Simulation summary

When the (110) surface of antifluorite Mg2Sn [Fm-3m] (4.8 Å film) is calculated with SevenNet-0 (machine-learned potential), the surface energy is 0.58 J m-2.